DFT results

crystal & symmetry & case & theory & remark & result \\
\hline
Sr2Pt6BSb & R-3m & Ga substituting for B, 1 in 4 & HSE12 & - & density of states within about 0.4 eV of the Fermi level 0.323 states/eV per atom \\
Ti3PtSi4 & Pm & neutral Pt vacancy, 32-atom cell & HSE06 & - & density of states within about 0.4 eV of the Fermi level 0.408 states/eV per atom \\
tetragonal TaTiC$_2$ & I4$_1$/amd & nitrogen at the carbon position, 1 in 16 & optB88-vdW & - & density of states within about 0.4 eV of the Fermi level 0.293 states/eV per atom \\
rhombohedral MoW$_7$ & R-3m & tantalum at the molybdenum position, 1 in 4 & AM05 & - & density of states within about 0.4 eV of the Fermi level 0.514 states/eV per atom \\
orthorhombic Zn$_2$CuMn & Pmmm & - & PBEsol & doubtful: the cells may differ in a second way, such as a distortion that only some of them made, so their differences needn't come from the stated change & density of states within about 0.4 eV of the Fermi level 0.505 states/eV per atom; spin polarisation near the Fermi level -22.77 %; largest spin moment on one atom 2.660 μB \\
Cu3SbSe4 & Pmn21 & Te substituting for Se (site 1 of 3), 1 in 16 & HSE06 & - & density of states within about 0.4 eV of the Fermi level 0.111 states/eV per atom \\
rhombohedral Zr$_8$C$_5$N$_3$ & R-3m & boron at the nitrogen position, 1 in 6 & HSE06 & - & density of states within about 0.4 eV of the Fermi level 0.158 states/eV per atom \\
monoclinic Si$_7$C$_3$Ge$_4$ & Cm & neutral germanium-on-silicon antisite defect (site 3 of 7), 42-atom cell & HSE06 & - & density of states within about 0.4 eV of the Fermi level 0.046 states/eV per atom \\
monoclinic Rh$_2$Mn$_3$Se$_8$ & C2/m & - & r²SCAN+rVV10 & not the ground state & density of states within about 0.4 eV of the Fermi level 0.253 states/eV per atom; spin polarisation near the Fermi level 55.65 %; largest spin moment on one atom 4.459 μB \\
hexagonal Ti$_4$C$_3$Bi & P6$_3$/mmc & nitrogen at the carbon position (site 1 of 2), 4.17% N & PBEsol & - & density of states within about 0.4 eV of the Fermi level 0.478 states/eV per atom \\
orthorhombic SnGa$_3$Ni$_4$Sr$_2$ & C222 & lead at the gallium position (4-fold site), 1 in 9 & PBEsol & - & density of states within about 0.4 eV of the Fermi level 0.583 states/eV per atom \\
tetragonal GaAg$_2$Ti & P4/mmm & - & PBEsol & - & density of states within about 0.4 eV of the Fermi level 0.669 states/eV per atom; spin polarisation near the Fermi level -1.79 %; largest spin moment on one atom 0.758 μB \\